Calculated properties

Within PBEsol on HSE06 geometries, Mo on Si's site in 4H-SiC (space group P63mc) (4H polytype, charge -1, spin 3/2, on the quasi-cubic site of Si, about Cs symmetry, nucleus: Si with 4 C at 1.83 to 1.89 Å, 3.12 Å from the atom with the most spin, mean of 2 alike) (remark: the isotropic part lacks core polarization) is found to have an isotropic ²⁹Si hyperfine coupling a of -16.1 MHz and an axial ²⁹Si hyperfine coupling b (A∥ = a + 2b) of -0.93 MHz.
Within DD-PBE0 on HSE06 geometries, Zn on Si's site next to interstitial Cr in diamond cubic Si (space group Fd-3m) (charge +1, spin 3/2, about C3v symmetry, nucleus: Si with 4 Si at 2.35 to 2.37 Å, 6.03 Å from the atom with the most spin, mean of 6 alike) (remark: may be spin-contaminated; the isotropic part lacks core polarization) is found to have an isotropic ²⁹Si hyperfine coupling a of 1.63 MHz and an axial ²⁹Si hyperfine coupling b (A∥ = a + 2b) of 0.70 MHz.